{"compound": "NbNi8Pt3", "space_group": "P3m1", "method": "DFT (r2SCAN)", "site moments (Nb) [μB]": -0.08}